crystal  system  theory  remark  result
initially clean amorphous InGaZnO4 after adsorption of 6.0 HCl/nm²  1.16 nm² cell  r2SCAN+rVV10  a rebuilt layer, which a real surface needn't reach; one patch of a glass that a learned potential made  mean Bader charge before the modification (surface O bonded to 1 H of the added atoms) -1.23 e; mean Bader charge after the modification (surface O bonded to 1 H of the added atoms) -1.27 e; mean length of the intact back bonds to Ga, In, Zn before the modification (surface O bonded to 1 H of the added atoms) 1.914 Å; mean length of the intact back bonds to Ga, In, Zn after the modification (surface O bonded to 1 H of the added atoms) 2.001 Å
dehydrated a-SiO2 (strained, exposed Si sites, 1.4 free OH nm⁻²)  C atom (bonded to 3 H and Al; C-Al 1.94 Å) of intact adsorbed AlMe2(OiPr), coverage 0.69 per nm²  HSE06 ΔSCF on r2SCAN+rVV10 geometries  its lab check passed, but had no case like this; one small patch, and a learned potential made the glass; the surface is metastable, as it has a lower form; at best metastable, as a reacted form is lower  core-level C 1s binding energy (from the vacuum level of the adsorbate-free surface, calibrated to one measured line) 288.83 eV